Compound; Space group; Method; Volume [Å³ per atom]
intermetallic SrHgSn; P63mc, hexagonal; DFT (PBEsol); 28